Computed values

Crystal & Space group & System & Functional & Remark & Result \\
\hline
4H-SiC & No. 186 & Ti atom occupying a Si lattice site adjacent to a vacant Si site, Si(h) and Si(k) sites, total magnetization 2 μ_B (q = -2) and 1 μ_B (q = -3) & DFT (r2SCAN) & - & mass-weighted displacement ΔQ between the charge states (-2/-3) 1.07 amu^½ Å; largest displacement of an atom between the charge states (-2/-3) 0.10 Å \\
Hf$_{2}$Si$_{2}$O$_{5}$N$_{2}$ in the amorphous state & - & reaction Si-O + NH3 → Si-NH2 + H-O of one molecule with one Si-O bond, at one 1.61 Å bond picked for a low product, with the attacked Si bonded to 3 O and 1 N, and the leaving O to 1 Si and 1 Hf at an angle of 97° to the bond & r²SCAN+rVV10 & a learned potential made the glass; the highest of 2 saddles & zero-point correction to the transition-state energy (relative to the free gas and the empty glass) -0.01 eV \\
CH$_{3}$N(CH$_{2}$)CH$_{3}$* → CH$_{3}$N(CH)CH$_{3}$* + H* on Al/Ru-terminated RuAl(110) & - & - & rev-vdW-DF2 & this method missed its lab check & activation barrier from the adsorbed reactant 0.22 eV \\
hydroxylated wurtzite ZnO(0001), with 5.6 bridging OH per nm² & - & band of the Hf-Cl stretch of Cl bonded to Hf (one mode per cell) at the reacting site after the step O-H* + HfCl4 → O-HfCl3* + HCl, 1.1 nm² cell & r²SCAN+rVV10 & the slab has an unscreened polarization field; the product may have lower forms & mean length of the stretching bonds 2.354 Å; Cartesian force constant between the bond's two atoms (along the bond) 14.0 eV/Å² \\
C$_{2}$H$_{2}$ adsorbate on the Si-terminated (021) surface of ZrSi$_{2}$ (axis setting c < a < b) & - & - & rev-vdW-DF2 & - & shortest bond from adsorbate C to surface Si 1.89 Å; shortest bond from adsorbate C to surface Zr 2.59 Å; C-H bond length within the adsorbate 1.10 Å; C-C bond length within the adsorbate 1.38 Å \\
gas-phase dissociative ionization e⁻ + PMe2(OtBu) → PMe(OtBu) + CH3⁺ + 2 e⁻ & - & - & CCSD(T)//ωB97X-D3(BJ) & not checked against measurements & thermochemical threshold energy at 0 K 12.84 eV \\
sinoite (Si$_{2}$N$_{2}$O) & - & Cr atom occupying a Si lattice site, charge -1, spin 3/2, about C1 symmetry, nucleus: Si with 1 O at 1.64 Å and 3 N at 1.69 to 1.74 Å, 2.99 Å from the atom with the most spin & DD-PBE0 on HSE06 geometries & the isotropic part lacks core polarization & isotropic ²⁹Si hyperfine coupling a -8.37 MHz; axial ²⁹Si hyperfine coupling b (A∥ = a + 2b) -0.73 MHz \\
bare Mo(110) & - & band of the Mo-O stretch of O bonded to C and Mo (one mode per cell) at the reacting site after the step W(CO)6 → W(CO)5* + CO*, 1.1 nm² cell & rev-vdW-DF2 & the product may have lower forms & mean length of the stretching bonds 2.109 Å \\
HfZrO4 & Pc & Pt on Hf's site, polar orthorhombic phase, Hf and Zr in alternate (001) planes, charge -3, spin 1/2, about C1 symmetry, nucleus: Zr with 7 O at 2.02 to 2.33 Å and 1 Pt at 2.77 Å, 2.77 Å from the atom with the most spin & DD-PBE0 on HSE06 geometries & this charge is never the stable one & net spin on the atom (in its Voronoi cell) 0.010 electrons \\
hexagonal La$_{2}$O$_{3}$ & - & Al atom occupying a La lattice site adjacent to a vacant La site, charge -3, C1 but nearly Cs symmetry, local vibrational mode: the 2nd highest of 4 & DFT (r2SCAN) & - & share of the mode's kinetic energy (on an O 1.79 Å from the defect's Al) 0.40; share of the mode's kinetic energy (on an O 1.78 Å from the defect's Al) 0.35; share of the mode's kinetic energy (on the defect's Al) 0.10; share of the mode's kinetic energy (on an O 1.81 Å from the defect's Al) 0.07; share of the mode's kinetic energy (on an O 1.82 Å from the defect's Al) 0.05 \\
aqueous cleavage of the Ge-Si bond of Ge(OH)-Si at a corner of a ten-atom cage cut from silicon and capped with H, as on a (111) face, with Si elsewhere (a cluster model of SiGe) by HF & - & with 3 extra water molecules treated explicitly, 1 mol L⁻¹ etchant, direct pathway involving no adduct & r²SCAN-D4/SMD//B3LYP-D4 & this method missed its lab check & Gibbs energy of the reactant complex relative to the separated reactants (25 °C) 14.9 kJ/mol; Gibbs energy of the transition state relative to the separated reactants (Ge-F forms, Ge-Si breaks and 4 H transfers, 25 °C) 146.7 kJ/mol; Gibbs energy of the product complex relative to the separated reactants (25 °C) 16.9 kJ/mol \\
RhCl(CO) on Rh(100) & - & - & rev-vdW-DF2 & this method missed its lab check & formation energy (against Rh(s), CH4(g), H2O(g), HCl(g) and H2(g)) 0.04 eV \\